According to r2SCAN, Si3Se4 (space group Pbam) (+0.8% uniaxial strain along [010]) (remark: without LO-TO splitting) has a highest zone-center phonon of 387 cm⁻¹.
At the PBEsol level, WMoGeSi3 (space group Cm, No. 8) shows a longitudinal speed of sound in a polycrystal of 7.226 km/s, a transverse speed of sound in a polycrystal of 4.567 km/s and an elastic Debye temperature of 625.3 K.
At the PBEsol level, AgBC4N4 (space group P-43m, No. 215) (remark: without LO-TO splitting) shows a highest zone-center phonon of 2298 cm⁻¹.
According to PBEsol, BaCuSn3 (space group I4mm, No. 107) has a volume of 26.0 Å³ per atom.